First-principles data

r2SCAN+rVV10 shifted to the HSE06 gap predicts that triclinic C11H18N2O2 (P-1, triclinic) has a 589 nm refractive index along an indicatrix axis inclined at 3° to a of 1.59, a refractive index for 589 nm light polarised parallel to the c-axis of 1.64 and a refractive index at 589 nm normal to the ac plane of 1.68.

r2SCAN+rVV10 shifted to the HSE06 gap gives PrSmBr5 (P21/m) an index of refraction along a at a wavelength of 589 nm of 1.89, a refractive index for 589 nm light polarised parallel to the c-axis of 2.20 and a b-axis refractive index at 589 nm of 2.55.

r2SCAN shifted to the HSE06 gap gives monoclinic Al2O3 (C2/c, monoclinic) a refractive index at 589 nm nearly normal to the bc plane of 1.58, a b-axis refractive index at 589 nm of 1.58 and an index of refraction at 589 nm for light polarized 9° from the c-axis of 1.60. As measured, Al2O3 (sapphire, R-3c) has a refractive index of 1.76 (single crystal, at 1000 nm, in the basal plane).

r2SCAN shifted to the HSE06 gap predicts that triclinic Na2HgPdF6 (P1, triclinic) has a 589 nm refractive index along an indicatrix axis inclined at 24° to a of 1.57, a 589 nm refractive index along an indicatrix axis inclined at 13° to b of 1.63 and an index of refraction at 589 nm for light polarized 45° from the c-axis of 1.66.

r2SCAN+U shifted to the HSE06 gap gives orthorhombic Mn2O3F (Cmcm, orthorhombic) an index of refraction along a at a wavelength of 589 nm of 3.41, a b-axis refractive index at 589 nm of 3.23 and a refractive index for 589 nm light polarised parallel to the c-axis of 3.11.

r2SCAN shifted to the HSE06 gap gives Ba2PbWO6 (C2/m) a b-axis refractive index at 589 nm of 2.36, a 589 nm refractive index along an indicatrix axis inclined at 25° to a of 2.36 and an index of refraction at 589 nm for light polarized 59° from the c-axis of 2.38.

r2SCAN+rVV10 shifted to the HSE06 gap predicts that monoclinic Tl2Sn2S3 (C2/c, monoclinic) has an index of refraction at 589 nm for light polarized 45° from the c-axis of 3.80, a b-axis refractive index at 589 nm of 4.12 and a 589 nm refractive index along an indicatrix axis inclined at 29° to a of 4.40.

r2SCAN+rVV10 shifted to the HSE06 gap gives orthorhombic Ba2ScAlTe5 (Cmc21, orthorhombic) an index of refraction along a at a wavelength of 589 nm of 3.19, a b-axis refractive index at 589 nm of 2.97 and a refractive index for 589 nm light polarised parallel to the c-axis of 3.05.

r2SCAN+rVV10 shifted to the HSE06 gap gives monoclinic K2Cr2USe6 (C2/m, monoclinic) a RI at 589 nm (close to the ab-plane normal) of 2.34, a 589 nm refractive index along an indicatrix axis inclined at 3° to a of 2.75 and a b-axis refractive index at 589 nm of 2.99.

r2SCAN shifted to the HSE06 gap gives monoclinic Ba3Pb(SO4)4 (Pm, monoclinic) a b-axis refractive index at 589 nm of 1.73, an index of refraction along a at a wavelength of 589 nm of 1.73 and a refractive index for 589 nm light polarised parallel to the c-axis of 1.75.

r2SCAN+U shifted to the HSE06 gap predicts that monoclinic NiAu2GeO4 (P2/m, monoclinic) has a refractive index at 589 nm normal to the ab plane of 2.46, an index of refraction along a at a wavelength of 589 nm of 3.07 and a b-axis refractive index at 589 nm of 3.09.

r2SCAN shifted to the HSE06 gap predicts that Ag2Se2O7 (P-1) has an index of refraction at 589 nm for light polarized 50° from the c-axis of 1.97, a 589 nm refractive index along an indicatrix axis inclined at 25° to b of 1.98 and a refractive index at 589 nm nearly normal to the bc plane of 1.99.

r2SCAN+U shifted to the HSE06 gap predicts that trigonal InGaVF6 (P312, trigonal) has an ordinary index no at 589 nm (E ⊥ c) of 1.63 and a refractive index for 589 nm light polarised parallel to the c-axis of 1.62.

r2SCAN+rVV10 shifted to the HSE06 gap gives tetragonal KHgF (P4/nmm, tetragonal) an ordinary index no at 589 nm (E ⊥ c) of 3.46 and a refractive index for 589 nm light polarised parallel to the c-axis of 2.28.

r2SCAN shifted to the HSE06 gap predicts that rhombohedral Mg3InGaO6 (R3m, rhombohedral) has an ordinary index no at 589 nm (E ⊥ c) of 1.81 and a refractive index for 589 nm light polarised parallel to the c-axis of 1.79.

r2SCAN shifted to the HSE06 gap predicts that rhombohedral La2OSeF2 (R-3m, rhombohedral) has an ordinary index no at 589 nm (E ⊥ c) of 2.16 and a refractive index for 589 nm light polarised parallel to the c-axis of 2.19.